[ωB97X-D3(BJ)] post-reaction complex for the gas-phase ligand metathesis WH2Br3 + AlH3 → WH3Br2 + AlH2Br, in the doublet electronic state: length of the W–Br bond that is cleaved in the reaction = 2.76 Å, W-Br Mayer bond order (bond broken by the reaction) = 0.38, length of the Al–H bond that is cleaved in the reaction = 3.42 Å, Al-H Mayer bond order (bond broken by the reaction) = 0.00, W–H distance (bond formed in the reaction) = 1.68 Å, MBO(W–H) for the bond formed during the reaction = 0.90
[ωB97X-D3(BJ)] proton-transfer transition state of the gas-phase ligand exchange WBr5 + (CH3)2NNH2 → W(CH3N(CH3)NH)Br4 + HBr, via the spin-doublet route: interatomic distance R(W-Br) of the cleaving bond = 2.83 Å, W–Br Mayer BO (bond being broken) = 0.51, interatomic distance R(H-N) of the cleaving bond = 1.42 Å, H–N Mayer BO (bond being broken) = 0.23, incipient W–N bond distance = 2.09 Å, Mayer bond order between the bond-forming W and N atoms = 1.33